Simulation summary

TiSSe [P$\bar{6}$m2, hexagonal] by GFN1-xTB (tight binding) (remark: doubtful: it relaxed to a cell whose proportions differ from the given one's by over 8%) => mean density of states in a window of roughly ±0.2 eV centred on E$_{F}$ 0.595 states/eV per atom